Computed values

With r2SCAN, we obtain for the (101) surface of BaAl2Ge2 (space group I4/mmm) (8.1 Å film) a work function Φ of 3.9 eV. Calculations on zircon-type CrO4Pr(100) surface (film thickness 7.2 Å) with PBEsol yield a work function Φ of 4.5 eV. Calculations on Pt4Rh4Ru(100) surface (space group I4/mmm) (film thickness 4.1 Å) with PBEsol yield a work function Φ of 4.8 eV. Calculations on BMoTa(001) surface (space group Cmcm) (film thickness 7.9 Å) with BEEF-vdW yield a work function Φ of 4.1 eV. With PBEsol, we obtain for the (001) surface of NiZnAs (space group P4/nmm) (5.5 Å film) a work function Φ of 4.7 eV. With PBEsol, we obtain for a slab model of the (110) surface of LaPd2Zr (roughly 7 angstroms thick, using the ordered phase's crystallographic axes, outermost lanthanum atoms replaced by scandium) a work function Φ of 3.7 eV. With SOGGA, we obtain for Ag6MgPd2(100) surface (space group C2/m) (film thickness 11.5 Å) a work function Φ of 4.2 eV. With HSE06, we obtain for AlInMg4Pt2(11-20) surface (space group P-6m2) (film thickness 9.0 Å) a work function Φ of 4.2 eV. Calculations on a 2D form of FTi with LDA yield a work function Φ of 4.6 eV. With r2SCAN, we obtain for Ag4CuIn(010) surface (space group Amm2) (film thickness 4.4 Å) a work function Φ of 4.3 eV. Calculations on Co3Cu3Ni(11-20) surface (space group R3m) (film thickness 4.9 Å) with PBEsol yield a work function Φ of 4.5 eV. With HSE06, we obtain for Sc3Zr(11-20) surface (space group P-6m2) (film thickness 4.9 Å) a work function Φ of 3.2 eV. Calculations on SiZr2(100) surface (space group I4/mmm) (film thickness 5.8 Å) with HSE06 yield a work function Φ of 3.4 eV. Calculations on Pd3Se(110) surface (space group Cmcm) (film thickness 4.5 Å) with r2SCAN yield a work function Φ of 4.6 eV. With HSE06, we obtain for Ga3Ge2Y3Zn(10-10) surface (space group P-62m) (film thickness 12.2 Å) a work function Φ of 3.0 eV. With vdW-DF2, we obtain for Al8In(001) surface (space group I4/mmm) (film thickness 4.0 Å) a work function Φ of 4.1 eV. With PBEsol, we obtain for the (101) surface of Ba8Ca (space group I4/mmm) (11.2 Å film) a work function Φ of 2.3 eV. With PBEsol, we obtain for a slab model of the (001) surface of Al2Cr (thickness of about 12 Å, with substitution of the outermost Al by In) a work function Φ of 4.3 eV. Calculations on the (10-10) surface of AuIn2Sn2Sb (space group R-3m) (9.2 Å film) with PBEsol yield a work function Φ of 4.3 eV. Calculations on the (100) surface of TaMo3 (space group C2/m) (6.3 Å film) with HSE06 yield a work function Φ of 3.8 eV. Calculations on the (100) surface of Ti3GaN (space group P4/mbm) (14.1 Å film) with LDA yield a work function Φ of 2.7 eV. Calculations on a (11-20) film of Sc4InAl (about 7 Å thick, with Ga for the outermost Al) with HSE06 (remark: doubtful: this k-mesh is coarse for a metal) yield a work function Φ of 3.9 eV. With HSE06, we obtain for CsCl-type ScZn(110) surface (film thickness 4.7 Å) a work function Φ of 3.7 eV. With HSE06, we obtain for AuC2SiTa4(11-20) surface (space group P-6m2) (film thickness 6.3 Å) a work function Φ of 3.9 eV. With LDA, we obtain for the (10-11) surface of Mg4YCu2 (space group R-3m) (12.2 Å film) a work function Φ of 3.8 eV. Calculations on CoCr2(101) surface (space group I4/mmm) (film thickness 9.4 Å) with optB88-vdW yield a work function Φ of 4.5 eV. With HISS, we obtain for PtRuScSn(100) surface (space group I-4m2) (film thickness 6.4 Å) a work function Φ of 4.1 eV. Calculations on Ba2LiO6Ru(110) surface (space group Fm-3m) (film thickness 8.5 Å) with r2SCAN yield a work function Φ of 5.1 eV. With HSE06, we obtain for a slab model of the (010) surface of Au5Sc (slab thickness of about 8 Å) a work function Φ of 4.5 eV. With vdW-DF-C09, we obtain for B19 IrW(110) surface (space group Pmma) (film thickness 5.9 Å) a work function Φ of 4.3 eV. Calculations on oP10-B4Cr(001) surface (film thickness 5.7 Å) with PBEsol yield a work function Φ of 4.8 eV. With r2SCAN, we obtain for InSn5(010) surface (space group Cmmm) (film thickness 7.2 Å) a work function Φ of 4.1 eV.